WC run on tetragonal Mg4Cu4Au (I4/mmm) finished: calculated band gap = 0.00 eV
r²SCAN run on triclinic GeSi7 (P1), substitutional antimony on the silicon site (site 6 of 14), 1/28 substitution finished: lattice constant a = 3.892 Å, lattice constant b = 8.696 Å, lattice constant c = 10.27 Å, mean distance from the doped site to its 4 nearest neighbours = 2.587 Å, change in volume per atom = 1.521 %